Crystal	Functional	Remark	Result
NbP(103) grown on BaWO4(001)	r2SCAN+rVV10	this method failed a lab check: work of separation	interface separation energy 0.60 J/m^2
P4132 Nb3Al2C(110) on I4/mmm TiAl3(101)	r2SCAN+rVV10	-	interface separation energy 3.45 J/m^2; minimum interfacial distance 2.00 Å; work function of Nb3Al2C minus that of TiAl3 -0.19 eV
CuPd(110) on TiSi2(010) (C54 structure)	r2SCAN+rVV10	this method failed its lab check	work of interfacial separation per unit area 3.51 J/m^2; work of adhesion (capped at twice the metal surface energy) 3.51 J/m^2; Young contact angle θ_Y 37 °
Im-3m Fe(110) on P63/mmc MoSe2(0001)	r2SCAN+rVV10	this method failed a lab check: work of separation	interface separation energy 1.35 J/m^2